{"compound": "monoclinic Pt4SSe6Te", "space_group": "No. 8", "system": "neutral Se vacancy defect (Vac_Se) (site 4 of 6), supercell of 24 atoms", "method": "r²SCAN", "density of states within about 0.4 eV of the Fermi level [states/eV per atom]": 0.271}
{"compound": "monoclinic Nb2V2C3", "space_group": "No. 12", "system": "Cr at the vanadium position (Cr_V), 16.7% Cr doping", "method": "HSE", "density of states within about 0.4 eV of the Fermi level [states/eV per atom]": 0.351}